* the seventh transition state in the aqueous cleavage of the Si-N bond of Si(NH2)3-NHSi(CH3)3 (a cluster model of SiCN) by H3PO4, 3 further explicit waters, etchant at 1 mol/L, associative path; at this point: H transfer: ωB97M-V/SMD//B3LYP-D4 Si-N Wiberg bond order (bond to the leaving group) 0.57, intrinsic atomic orbital charge on the central Si 1.71 e, intrinsic atomic orbital charge on the leaving N -0.99 e
* the first transition state in the aqueous cleavage of the Si-N bond of SiH2(NH2)-NHSiH3 (a cluster model of hydrogen-rich nitride or polysilazane) by water, 3 further explicit waters, in pure water, associative path; at this point: Si-O forms: ωB97M-V/SMD//B3LYP-D4 Si-N Wiberg bond order (bond to the leaving group) 0.88, intrinsic atomic orbital charge on the central Si 1.24 e, intrinsic atomic orbital charge on the leaving N -1.17 e, Si-O Wiberg bond order (forming bond) 0.09
* intermediate in the aqueous cleavage of the Si-N bond of Si(NHSiH3)2F-NHSiH3 (a cluster model of silicon nitride) by H3PO4 with H3O⁺, 3 further explicit waters, etchant at 1 mol/L, its parts already together, associative path; at this point: adduct: ωB97M-V/SMD//B3LYP-D4 Si-N Wiberg bond order (bond to the leaving group) 0.52, intrinsic atomic orbital charge on the central Si 1.79 e, intrinsic atomic orbital charge on the leaving N -0.94 e, Si-O Wiberg bond order (new bond) 0.44
* fourth intermediate in the aqueous cleavage of the Si-N bond of Si(NH2)3-NHSiF3 (a cluster model of silicon nitride) by HF with H3O⁺, 3 further explicit waters, etchant at 1 mol/L, its parts already together, associative path; at this point: adduct: ωB97M-V/SMD//B3LYP-D4 Si-N Wiberg bond order (bond to the leaving group) 0.62, intrinsic atomic orbital charge on the central Si 1.79 e, intrinsic atomic orbital charge on the leaving N -1.22 e